DFT results

AlInPSb in P3m1, (11-20)-oriented surface, 6.4 Å slab / HSE06@PBE / calculated smallest direct gap 1.734 eV
LiBa2AlS4 in P21/m / HSE / calculated smallest direct gap 3.366 eV
PbClI in P4/nmm / HISS+SOC / calculated smallest direct gap 2.992 eV
Bi2Se3 in P21/m, (100) surface, 14.4 Å film / mBEEF / calculated smallest direct gap 1.467 eV [measured: bulk Bi2Se3 (tetradymite, R-3m): band gap 0.27 eV (298 K)]
ScCuOS in P4/nmm / DFT-LDA / calculated smallest direct gap 1.615 eV
Sn2GeSi in I-42d, (110)-oriented surface, 8.6 Å thick hydrogen-passivated film / HSE / calculated smallest direct gap 1.705 eV
MgBa3Ge2 in Ibam / HSE / calculated smallest direct gap 0.466 eV / hole effective mass (harmonic mean over directions) 0.452 m0
CaBa2B2S6 in C2/m, (100)-oriented surface, 14.9 Å slab / HSE / calculated smallest direct gap 3.051 eV